Task: estimate the r2SCAN result for interstitial H near the interface of amorphous HfO2 on amorphous In3GaZn2O8 (0.8 Å into the amorphous In3GaZn2O8 from interface 2, bonded to 1 O at charge +1, bonded to 1 In at charge -1) (remark: one site in one model; one charge is only metastable; the same calculation in HSE06 missed its lab check).
Answer: +1/-1 trap level above the valence band edge of amorphous In3GaZn2O8 2.66 eV

Q: What does r2SCAN give for near-interfacial V_O defect containing 2 added H atoms, a-Al2O3 on a-In3GaZn2O8 (within non-crystalline In3GaZn2O8, 0.4 Å from interface no. 1) (remark: one site in one model; a metastable level in HSE06; the glass itself may hold the carrier; the passivant doesn't stay bonded at the defect; includes a wider rearrangement of the stack; the same calculation in HSE06 missed its lab check)?
A: The +3/+2 trap level above the valence band edge of amorphous In3GaZn2O8 is 0.02 eV.